DFT results

At the r2SCAN molecular dynamics level, one impact of a neutral 25 eV He atom on clean W(100) surface (incident along the normal, on a line that passes 0.19 Å from W 1.5 Å below the top and 0.21 Å from W 4.7 Å below the top, slab at 0 K) (remark: not checked against measurements; one trajectory, not a mean) shows a final kinetic energy of the scattered He atom of 23.20 eV, a reflected He energy as a percentage of its incident energy of 92.8 %, an outgoing angle of the reflected helium atom with respect to the surface normal of 29 deg and a deflection angle of the reflected He from its incoming direction of 151 deg.